Computed values

[PET-OMat-S (machine-learned potential)] Mo4W2C5Si (#156): K0 = 316 GPa
[PET-MAD-S 1.6 (machine-learned potential)] Mo6NbTa (#123), (100) in-plane biaxial strain of +1%: min. optical phonon freq. at Γ (imag. as negative) = 108.0 cm-1